| Crystal | Space group | System | Theory | Remark | Binding energy (positive if they attract) (Al_Hf(-1) + Ta_Hf(-3) → Al_Hf–Ta_Hf(-4)) [eV] |
|---|---|---|---|---|---|
| HfO2 | Pca21 | Al on Hf's site next to Ta on Hf's site | PBE0 | some electrons of Al_Hf–Ta_Hf(-4) may be the host's own; Al_Hf–Ta_Hf(-4) may not be converged; some electrons of Ta_Hf(-3) may be the host's own | -0.14 |